Calculated properties

amorphous In-Ga-Zn oxide (In:Ga:Zn = 3:1:2), Zn atom (bonded to 3 O; to 4 O without the defect; 1.93 Å from the defect) at an O vacancy (charge 0; the missing O was bonded to 1 In, 1 Ga and 2 Zn; nearest metals Ga at 1.7 Å, Zn at 1.8 Å, Zn at 1.9 Å, In at 2.6 Å and Ga at 3.3 Å) by LAK on r2SCAN geometries (remark: such values missed their lab check; a learned potential made the glass) → quadrupole coupling C_Q of ⁶⁷Zn -18.6 MHz
a-GaZnO (Ga:Zn = 1:2), Zn atom (bonded to 4 O at 1.93 to 2.03 Å), no defects, quench #1 by LAK on r2SCAN geometries (remark: such values missed their lab check; a learned potential made the glass) → quadrupole coupling C_Q of ⁶⁷Zn -15.2 MHz
amorphous-phase InGaZnO₄, Zn atom (bonded to 4 O at 1.95 to 2.03 Å), no defects, quench #1 by r2SCAN with semicore states (remark: such values missed their lab check; a learned potential made the glass) → quadrupole coupling C_Q of ⁶⁷Zn 25.3 MHz
amorphous In-Ga-Zn oxide (In:Ga:Zn = 2:2:1), Zn atom (bonded to 4 O at 1.90 to 2.01 Å), defect-free, quenched sample 2 by HSE06 on r2SCAN geometries (remark: such values missed their lab check; a learned potential made the glass) → quadrupole coupling C_Q of ⁶⁷Zn 25.9 MHz